First-principles data

r2SCAN predicts that HfCr3C2N2 (space group R-3m) (remark: not the ground state; doubtful) has a lowest optical phonon at the zone centre (negative if imaginary) of 114.8 cm⁻¹.